Simulation summary

| compound | case | theory | remark | log₁₀ of the equilibrium fractional surface coverage of the undissociated molecule at 250 °C, reactions excluded |
|---|---|---|---|---|
| OH-terminated amorphous HfO2 (6.7 OH nm⁻²) | Si3H8 adsorbed, at a gas pressure of 10 Pa, in a 1.19 nm² simulation cell | transition-state theory on r2SCAN+rVV10 | not checked against measurements; one patch of a glass that a learned potential made | -6.3 |